Simulation summary

* Ta$_{3}$Nb$_{3}$Pt$_{2}$(10$\bar{1}$0) (R32, no. 155), film 6.3 angstroms in thickness: HSE06 hybrid DFT (remark: doubtful: it includes the strain energy of another functional's geometry) E$_{surf}$ 2.79 J/m²
* SrSn2Se3 (Pmc21), (010) surface, 11.0 Å film: MS1 conduction band minimum below the vacuum level 3.63 eV
* PtAu (P4/nmm, no. 129): HSE12s DOS near E$_{F}$ (about ±0.2 eV) 0.506 states/eV per atom, ⟨v$_{F}$⟩ 6.949 10⁵ m/s
* Re$_{3}$As$_{7}$ (Im$\bar{3}$m, no. 229), Ge dopant on an As site (Ge$_\text{As}$) (next to 1 As and 3 Re), 1 in every 28 substituted: OFR2 (remark: doubtful: it includes the strain energy of another functional's geometry) energy of substitution -0.59 eV
* VFe3 (Fmmm): DFT (PBEsol) (remark: doubtful) crystallographic density D$_{x}$ 8.015 g/cm³, avg. NN distance r$_{NN}$ 2.401 Å, average nearest-neighbor distance around Fe (CN = 12) 2.530 Å
* In$_{2}$Ga$_{3}$As$_{3}$Sb$_{2}$ (Cm, no. 8): HSE06 hybrid DFT calculated VBM–CBM gap 0.36 eV
* NbMoB$_{2}$ (Amm2, no. 38), Ta dopant on a Nb site (Ta$_\text{Nb}$), 1 in every 7 substituted: DFT-LDA (remark: doubtful: it includes the strain energy of another functional's geometry) energy of substitution -0.08 eV
* InAlPSb(11$\bar{2}$0) (P3m1, no. 156), film 6.4 angstroms in thickness: r2SCAN meta-GGA ionization potential 5.37 eV
* CaH$_{2}$PbO$_{2}$Br$_{2}$ (Cm, no. 8), Cl dopant on a Br site (Cl$_\text{Br}$) (site 2 of 2), 1 in every 8 substituted: BEEF-vdW (remark: doubtful: it includes the strain energy of another functional's geometry) energy of substitution -0.32 eV
* Pt$_{5}$Zn (P4/mmm, no. 123), Ni dopant on a Pt site (Ni$_\text{Pt}$) (site 2 of 3), 1 in every 20 substituted: SG4 DOS near E$_{F}$ (about ±0.4 eV) 1.103 states/eV per atom
* MgScHf, (100) surface slab, ca. 8 Å thick, outermost magnesium exchanged for silver: r2SCAN meta-GGA WF 3.41 eV
* Sc6AgTe2 (P-62m), neutral Ag-on-Sc antisite (4-fold site), 27-atom cell: DFT-LDA DOS near E$_{F}$ (about ±0.4 eV) 1.089 states/eV per atom